compound	symmetry	case	method	remark	result
In2Al3P2As3	Cm	neutral Al vacancy (next to 1 As and 3 P), 30-atom cell, from the pure elements	PET-OMat-S (machine-learned potential)	-	defect formation energy 4.3 eV
CdZn4S4Se	R3m, #160	(11-20) surface, 7.8 Å slab	PBE	-	VBM depth below vacuum 6.0 eV
SnMgTiTe4	-	sheet	PBE	doubtful	WF 4.8 eV
H-lanthanum orthoborate	P2_1/m, #11	(010) surface, 5.1 Å slab	PBE	-	VBM depth below vacuum 6.5 eV
NbVN2	Pmma, #51	neutral N vacancy (next to 2 Nb and 4 V), supercell size: 32 atoms, reference: pure elements	SevenNet-0 (machine-learned potential)	-	defect formation energy 1.5 eV
SrZn2Sb2	P-3m1, #164	(11-20) surface, 4.5 Å slab	PBEsol	-	E_vac − E_CBM 3.1 eV
Ba2ZnTeO6	Fm-3m, #225	-	PBEsol	-	arithmetic mean of the Voigt and Reuss shear moduli 62.05 GPa; E_Hill 160.9 GPa; elastic tensor component C11 179.4 GPa; elastic tensor component C12 108.4 GPa; elastic tensor component C44 90.13 GPa; VRH Poisson's ratio 0.297
InScO3	C2/m, #12	(100) surface, 11.5 Å slab	PBE	-	E_vac − E_CBM 4.2 eV